Computed values

compound & case & method & remark & log10 k$_{f}$(200 °C) in s⁻¹ & log10 k$_{f}$(300 °C) in s⁻¹ & log10 k$_{f}$(400 °C) in s⁻¹ \\
\hline
dissociation of adsorbed N$_{2}$O to adsorbed NO and N on Ir(111) with 3.1 preadsorbed acetylacetonate ligands per nm² & 1.61 nm² cell, acac: acetylacetonate & harmonic transition-state theory on rev-vdW-DF2 & this method missed its lab check on clean surfaces' barriers; an adsorbed state may be short-lived; the layer has a lower arrangement that the search missed; the barrier may be far too high, as the path may not begin at the reactant's lowest pose; the search may have missed a lower arrangement of the layer & 2.7 & 4.5 & 5.8 \\